{"compound": "C2N2S3", "space_group": "Pnma", "method": "r²SCAN+D4", "remark": "doubtful: it includes the strain energy of another functional's geometry", "E_f [eV per atom]": 0.35}
{"compound": "rhombohedral CrCoSc2O6", "space_group": "R-3, rhombohedral", "method": "HSE06", "E_f [eV per atom]": -2.70}
{"compound": "KAgO2", "space_group": "Pmmm", "method": "SevenNet-l3i5 (machine-learned potential)", "E_f [eV per atom]": -0.67}
{"compound": "orthorhombic VTe5", "space_group": "Cmcm, orthorhombic", "method": "r²SCAN+rVV10", "E_f [eV per atom]": -0.20}
{"compound": "orthorhombic CdZn2CuMg3Si2", "space_group": "Amm2, orthorhombic", "method": "r2SCAN", "E_f [eV per atom]": -0.04}
{"compound": "orthorhombic V2HfC2", "space_group": "Immm, orthorhombic", "method": "PBEsol", "E_f [eV per atom]": -0.72}
{"compound": "monoclinic PNbO4", "space_group": "C2/c, monoclinic", "method": "AM05", "remark": "doubtful: it includes the strain energy of another functional's geometry", "E_f [eV per atom]": -2.02}
{"compound": "hexagonal Na2O", "space_group": "P63mc, hexagonal", "method": "MACE-MPA-0 (machine-learned potential)", "E_f [eV per atom]": -1.21, "experiment": "Na2O (Fm-3m): formation enthalpy = -415.9 kJ/mol (298 K)"}